Simulation summary

In₂Ga₃AsSb₄ (Imm2) was studied in r2SCAN (remark: without LO-TO splitting), where its top zone-centre optical mode equals 228 cm^-1.

Within PBEsol, Ni4InGe3 (Im-3m) (on the lattice of Ni4AlGe3) (remark: without LO-TO splitting) is found to have a top zone-centre optical mode of 287 cm^-1.

tin carbide (Sn₇C) (Pmm2) (uniaxial strain ε = +1.5% along [001]) was studied in HSE06 (remark: without LO-TO splitting), where its top zone-centre optical mode equals 518 cm^-1.

strontium telluride (SrTe) (P6₃/mmc) was studied in r2SCAN (remark: without LO-TO splitting), where its top zone-centre optical mode equals 165 cm^-1.